Simulation summary

| crystal | space group | method | optical extinction coefficient at a wavelength of 193 nm |
|---|---|---|---|
| YGaN2 | P-3m1 | DFT (PBEsol) | 1.833 |
| KCsGe2P2 | #156 | DFT (PBEsol) | 2.140 |
| TiAlCuSe4 | #82 | DFT (PBEsol) | 1.386 |
| CuKC2 | #123 | DFT (PBEsol) | 0.427 |